r2SCAN+rVV10 predicts that the antipolar Pbca phase of Hf0.5Zr0.5O2 with 3.12% of the cations replaced by La, another 3.12% by Sc and 1.56% of the O atoms removed for charge compensation (0 GPa, Hf15Zr15LaScO63 quasirandom supercell, single configuration) has a CN_eff(La) of 6.3, an average bond length of La of 2.401 Å, a CN_eff(Hf) of 6.7, an average bond length of Hf of 2.128 Å, a CN_eff(Zr) of 6.7 and an average bond length of Zr of 2.148 Å.

HSE06 hybrid DFT gives monoclinic (P21/c) ZrO2 with Gd on 12.5% of the cation sites and F on 6.25% of the anion sites (stress-free, one quasi-random Zr28Gd4O60F4 cell) a mean static relative permittivity at constant strain of 18.8, a smallest principal component of the clamped static dielectric tensor of 16.3, a middle principal static relative permittivity at fixed strain of 19.6 and a maximum principal value of the clamped static dielectric tensor (constant strain) of 20.4.

transition-state theory on ωB97M-V//r2SCAN+rVV10 predicts that the reaction MoOF5* + H2 → MoHOF4* + HF on amorphous Al2O3 with 7.2 OH per nm², carrying the product of MoF6 → MoF5* + F* (with one of the surface's O pulled off it and onto the Mo in the product's settled form, so that the unit has no bond to the surface) (lateral cell area 1.11 nm², under 10 Pa of gas) (remark: not checked against measurements; one patch of a glass that a learned potential made; the precursor's own reaction is doubtful; the slab has a lower form) has a lg(r_net / s⁻¹) per site, competing pathways excluded, T = 150 °C of -17.6, a lg(r_net / s⁻¹) per site, competing pathways excluded, T = 250 °C of -13.8, a lg(r_net / s⁻¹) per site, competing pathways excluded, T = 350 °C of -11.2 and a lg(r_net / s⁻¹) per site, competing pathways excluded, T = 450 °C of -9.3.

scalar-relativistic PBE0 gives an isolated system of one neutral potassium atom and one neutral zirconium atom (head-on impact, CM-frame energies, lowest electronic state obtained) (remark: not checked against measurements) a distance of closest approach at 1000 eV of 0.557 Å and a distance of closest approach at 3000 eV of 0.3816 Å.

HSE06 on r2SCAN geometries predicts that an O atom (bonded to 4 In; 3.26 Å from the defect) (the higher in coupling of 2 such) at an O vacancy (charge +2; the missing O was bonded to 4 In; nearest metals In at 2.2 Å, In at 2.5 Å, In at 2.9 Å, In at 3.0 Å and In at 3.6 Å) in amorphous In2O3 (remark: such values missed their lab check; a learned potential made the glass) has a nuclear quadrupole coupling constant C_Q of ¹⁷O of 3.35 MHz.

r2SCAN+rVV10 predicts that the etch step (*CH2)2(*O)SiF + H2O(g) → (*CH2)(*O)SiF(OH) + *CH3 (H2O breaking the Si-C back bond; CH2 in place of two of the site's O neighbours) on hydroxylated α-cristobalite SiO2(101) with 4.9 single silanols per nm² (surface unit cell of 1.63 nm²) has a Bader charge of the reacting Si at the TS of 3.18 e, a Bader charge of the reacting C at the TS of -1.33 e, a Bader charge of the reacting O at the TS of -1.36 e and a Bader charge of the reacting H at the TS of 0.54 e.

r2SCAN+rVV10 gives F-adsorbed cubic TaN(100) (θ = 10.4 F/nm², initially adsorbate-free surface) (surface unit cell of 0.77 nm²) (remark: r2SCAN+rVV10's magnetism here may be an artefact; the slab may be too thin; the starting surface has a lower form) a no. of broken back bonds (whole cell) of 0.0.

detailed balance with unit sticking on optB88-vdW//rev-vdW-DF2 predicts that SiCl3CH3 on the Si-terminated C49-TiSi2(021) surface (a < c < b) (remark: the same calculation in rev-vdW-DF2 missed its lab check on binding energies) has a log10 of the thermal desorption rate constant k_des in s⁻¹ at 200 °C of 11.4, a log10 of the thermal desorption rate constant k_des in s⁻¹ at 300 °C of 12.1 and a log10 of the thermal desorption rate constant k_des in s⁻¹ at 400 °C of 12.6.